Computed values

Task: estimate the r2SCAN+rVV10 result for orthorhombic Pca21 HfO2 in which Y takes 12.5% of the metal sites by filling one adjacent metal plane after another normal to the a axis and 3.12% of the O atoms are removed to balance the charge (unstrained Hf28Y4O62 supercell).
Answer: mean Born effective charge of Y 3.97 e, mean Born effective charge of Hf 5.14 e and mean Born effective charge of O -2.58 e

Q: What does r2SCAN+rVV10 give for tetragonal (P42/nmc) HfO2 with Y on 12.5% of the cation sites, Ce on 6.25% of the cation sites and compensating vacancies on 3.12% of the O sites (stress-free, one quasi-random Hf26Y4Ce2O62 cell) (remark: the tetragonal cell is distorted, and is tetragonal only on average)?
A: The mean Born effective charge of Y is 3.95 e, the mean Born effective charge of Hf is 5.23 e, the mean Born effective charge of Ce is 5.24 e and the mean Born effective charge of O is -2.62 e.